Calculated properties

Formula & System & Functional & Remark & Binding energy (positive if bound) relative to interstitial H 4.3 Å into the amorphous Si4O5N2 (Fermi level at the VBM of Si) [eV] & Binding energy (positive if bound) relative to interstitial H 4.3 Å into the amorphous Si4O5N2 (Fermi level at mid-gap of Si) [eV] & Binding energy (positive if bound) relative to interstitial H 4.3 Å into the amorphous Si4O5N2 (Fermi level at the CBM of Si) [eV] \\
\hline
an N dangling bond (backed by two Si) with added H near the interface of Si4O5N2 on Si(001) & 3.7 Å into the amorphous Si4O5N2 from interface 2 & HSE06 & one site in one model; a lower structure may be missing; not checked against measurements & 3.52 & 3.52 & 2.46 \\